Computed values

According to RPBE//r²SCAN+rVV10, the reaction Al(Me2amd)2* + F* → Al vacancy + AlF(Me2amd)2(g) (Me2amd = N,N'-dimethylacetamidinate) at a top Al atom (originally bonded to 5 F) on AlF<sub>3</sub> in the amorphous phase (1.39 nm² surface cell) (remark: not checked against measurements; one site of one small amorphous model) has a desorption energy of the etch product of 1.33 eV.

According to HSE06-D3(BJ)//r²SCAN+rVV10, the reaction Al(OCH3)3* → Al vacancy + Al(OCH3)3(g) at a top Al atom (originally bonded to 2 O and 2 F) on non-crystalline Al<sub>2</sub>O<sub>3</sub> with 7.2 F atoms per square nanometre (1.11 nm² surface cell) (remark: not checked against measurements; a state may be metastable; one patch of a glass that a learned potential made; the surface is metastable, as it has a lower form) has a desorption energy of the etch product of 3.31 eV.

According to HSE06-D3(BJ)//r²SCAN+rVV10, the reaction Hf(Me2amd)* + 3 Cl* → Hf vacancy + HfCl3(Me2amd)(g) (Me2amd = N,N'-dimethylacetamidinate) at a top Hf atom (originally bonded to 4 O and 3 Cl) on Cl-terminated (-111) surface of monoclinic HfO<sub>2</sub> with 9.2 Cl atoms per nm² (1.31 nm² surface cell) (remark: not checked against measurements; includes the strain of a crowded layer; may include a rearrangement of the surface) has a desorption energy of the etch product of 2.52 eV.

According to rev-vdW-DF2//r²SCAN+rVV10, the reaction Zr(acac)* + 3 F* → ZrF3(acac)(g) at the added Zr atom (originally bonded to 6 F) on (100) surface of β-ZrF<sub>4</sub> with one ZrF<sub>4</sub> unit added (1.54 nm² surface cell) (remark: not checked against measurements) has a desorption energy of the etch product of 1.92 eV.